Calculated properties

Calculations on a Ti dopant on a vanadium site in Nb4VC2N3 [#187] (1 in every 4 substituted) with PBE yield a density of electronic states g(E) within roughly 0.4 eV on either side of the Fermi level of 0.489 states/eV per atom, a DOS spin polarization near EF of -0.03 %, a M_tot per cell of 0.630 μB and a maximum site-projected spin moment of 0.094 μB.

Calculations on SrCaNi4As4 [C2/m] with MACE-MPA-0 (machine-learned potential) yield a mean atomic volume of 17.2 Å3/atom.

Calculations on Ca2TiMnO6 [P4/mmm] with PBEsol yield a crystal density of 4.296 g/cc, a mean NN distance of 2.028 Å, a cell length a of 5.327 Å, a unit-cell edge length c of 3.800 Å and an average distance from Ca to its 12 nearest neighbors of 2.671 Å.

With r²SCAN, we obtain for the (110) surface of CsCl-type GdCd [Pm-3m] (21.0 Å film) a total magnetic moment per atom of 3.95 Bohr magnetons per atom.

Calculations on a S dopant on a C site in Nb4WCN4 [#156] (1 in every 4 substituted) with PBEsol yield a density of electronic states g(E) within roughly 0.4 eV on either side of the Fermi level of 0.192 states/eV per atom.

With mBJ, we obtain for Pb3Hf2TiO9 [#156] an average electron effective mass of 2.10 m_0.

With r²SCAN, we obtain for niccolite (NiAs) a cell length a of 3.602 Å, a unit-cell edge length c of 5.009 Å, a crystal density of 7.883 g/cc, a mean NN distance of 2.428 Å and a shortest interatomic distance d_min of 2.428 Å. In experiments on it, a = 3.618, c = 5.034 Å (niccolite, 298 K, X-ray diffraction) and the density is 7.5 g/cm³ (nickeline, specific gravity of mineral).

Calculations on a CaZrO3(11-20) slab [#156] (5.3 Å thick) with HSE06@PBE yield a theoretical minimum direct band gap of 5.045 eV.